DFT results

Within vdW-DF-cx, Pb2W2N5 in C2/m (remark: doubtful: it includes the strain energy of another functional's geometry) is found to have an E_f of -0.26 eV/atom. fcc Ar in Fm-3m (+1.6% biaxial strain in the (111) plane, other dimensions held) was studied in HSE06+D3, where its calculated energy gap equals 10.16 eV. Experiment gives unstrained Ar (solid, Fm-3m) a band gap of 14.17 eV (exciton absorption spectrum). RuCo2NiAl4 in P4/mmm was studied in SevenNet-0 (machine-learned potential), where its lowest ω_opt(Γ) (< 0 if imaginary) equals 104.9 cm⁻¹. Within PET-OMat-S (machine-learned potential), Pt2Ni2Ge3Si in Pm is found to have a K_0 of 138 GPa.